First-principles data

r2SCAN+rVV10 run on MoO2Cl2 on a GaN(10-10) slab terminated by one OH per top Ga atom and one H per top N atom, coverage 1.01 per nm², intact finished: length of the shortest adsorbate-to-surface Mo-O bond = 2.31 Å, d_min(H···Cl) for N-H···Cl hydrogen bonds donated by the surface = 2.54 Å, largest Δd(Mo-Cl) on adsorption = 0.185 Å, largest Δd(Mo-O) on adsorption = 0.004 Å